Computed values

When Mn2Te3 in C2/m is calculated with r²SCAN+rVV10, the magnetization is 0.71 T and the spin polarization of the density of states at the Fermi level is 96 %.
When Ag3NbBr2Cl6 in C2/m is calculated with r²SCAN+rVV10 shifted to the HSE06 gap, the calculated absorption onset relative to the band gap is 0.06 eV, the E_onset (direct absorption, α = 10/μm) is 1.77 eV, the direct absorption coefficient at 589 nm is 37 per μm and the ideal solar cell efficiency η (thickness L = 0.5 μm, direct absorption) is 29.1 %.
We ran DFT (r2SCAN) on YCuOSe in P4/nmm and found that its ratio of bulk to shear moduli (K/G) is 2.31, its longitudinal sound velocity is 4.78 km s⁻¹, its transverse sound velocity is 2.50 km s⁻¹, its average sound speed v_avg is 2.80 km s⁻¹, its Debye temperature θD is 328 K and its theoretical minimum κL is 0.84 W/m·K.
We ran r²SCAN+U+rVV10 on Mn3SnCl8 in R-3m and found that its me* (∥ ab) is 2.3 m₀.
We ran hybrid DFT (HSE06) on NaCeScCl6 in C2/c and found that its calculated minimum vertical gap between the valence and conduction bands is 1.50 eV.
When Rh6Al2B in Fm-3m is calculated with DFT (r2SCAN), the lightness (L*) is 85, the color coordinate a* is -3, the color parameter b* is 6 and the CIELAB chroma is 7.
We ran DFT (r2SCAN) on recoil-free γ-ray resonance absorption by ruthenium-99 in Pr3RuO7 in Amm2 and found that its ruthenium isomer shift referenced to metallic ruthenium is 0.02 mm/s, its quadrupolar coupling constant at the Ru nucleus is 0.68 mm/s, its electric field gradient Vzz at Ru is 8.72 ×10²¹ V/m² and its electric field gradient asymmetry η at the ruthenium nucleus is 0.09.
When KPuI6 in R-3 is calculated with r²SCAN+rVV10, the nearest-neighbour bond length d(Pu–I) is 2.94 Å and the nearest-neighbour bond length d(K–I) is 3.49 Å.
We ran DFT (r2SCAN) on Y4Ag2InGa in R-3m and found that its average volume per atom is 24.4 Å3/atom.
When Ca2Ag3GaSn4 in P-4m2 is calculated with DFT (r2SCAN), the calculated energy gap is 0.00 eV.
When Mn2SbAs in P-6m2 is calculated with DFT (r2SCAN), the unscreened intraband plasma energy is 4.73 eV, the minimum Drude plasma frequency over polarization directions is 4.63 eV, the lowest volume plasmon energy Ep is 17.07 eV, the localised surface plasmon Q factor (−ε1/ε2) for 633 nm light is 0.43, the solar absorptance at zero transmittance is 38 % and the light transmittance τv of a 10 nm layer is 35 %.
When Tl5FeCl8 in F-43m is calculated with r²SCAN+U+rVV10, the mean net atomic charge of Tl from Bader analysis is 0.73 e, the mean net atomic charge of Fe from Bader analysis is 1.61 e and the mean net atomic charge of Cl from Bader analysis is -0.66 e.